First-principles data

We ran r2SCAN+rVV10 on orthorhombic Bi2ScRbCs2 in Ibam and found that its average volume per atom is 46.0 Å³/atom.
We ran r2SCAN meta-GGA on triclinic Ti2CrNa2Se6 in P-1 and found that its average volume per atom is 22.5 Å³/atom.
We ran r2SCAN meta-GGA on CsRb2GaO3 in C2/m and found that its average volume per atom is 21.2 Å³/atom.
We ran r2SCAN meta-GGA on orthorhombic RhYGe2 in Immm and found that its average volume per atom is 18.8 Å³/atom.
When monoclinic KDy(SO4)2·H2O in P21/c is calculated with r2SCAN meta-GGA, the average volume per atom is 12.4 Å³/atom.
When trigonal CeBaLiBr6 in P-31c is calculated with r2SCAN+U, the average volume per atom is 36.0 Å³/atom.
When monoclinic Al3V4Ti2N3 in C2/c is calculated with r2SCAN meta-GGA, the average volume per atom is 12.1 Å³/atom.
We ran r2SCAN+rVV10 on tetragonal HfTl2I5Br in I4mm and found that its average volume per atom is 38.9 Å³/atom.